First-principles data

tetragonal YMnSi (space group P4/nmm, No. 129) by SevenNet-l3i5 (machine-learned potential) => volume 18 Å³ per atom